{"compound": "β-Si₃N₄", "space_group": "#176", "system": "phosphorus at the silicon position next to carbon at the nitrogen position, charge -1, spin 1/2, on the N site with 3 Si at a mean 1.74 Å, about Cs symmetry, nucleus: N with 1 P at 1.73 Å and 2 Si at 1.73 to 1.75 Å, 1.73 Å from the atom with the most spin", "method": "r2SCAN on HSE06 geometries", "remark": "this charge is never the stable one", "¹⁴N nuclear quadrupole coupling constant [MHz]": -2.81, "Voronoi spin population of the atom [electrons]": 0.019}
{"compound": "wurtzite AlN", "space_group": "P63mc", "system": "P on N's site, charge +1, spin 1/2, about C3v symmetry, nucleus: N with 4 Al at 1.85 to 1.91 Å, 3.11 Å from the atom with the most spin, mean of 3 alike", "method": "r2SCAN on HSE06 geometries", "¹⁴N nuclear quadrupole coupling constant [MHz]": -0.23, "Voronoi spin population of the atom [electrons]": 0.070}
{"compound": "wurtzite GaN", "space_group": "P63mc", "system": "Fe on Ga's site, charge -1, spin 2, about Cs symmetry, nucleus: N with 3 Ga at 1.90 to 1.91 Å and 1 Fe at 2.06 Å, 2.06 Å from the atom with the most spin", "method": "r2SCAN on HSE06 geometries", "¹⁴N nuclear quadrupole coupling constant [MHz]": -1.25, "Voronoi spin population of the atom [electrons]": 0.070}
{"compound": "Si₂N₂O", "space_group": "#36", "system": "iron at the silicon position, charge -2, spin 2, about C1 symmetry, nucleus: N with 2 Si at 1.64 Å and 1 Fe at 1.98 Å, 1.98 Å from the atom with the most spin", "method": "r2SCAN on HSE06 geometries", "¹⁴N nuclear quadrupole coupling constant [MHz]": 0.90, "Voronoi spin population of the atom [electrons]": 0.067}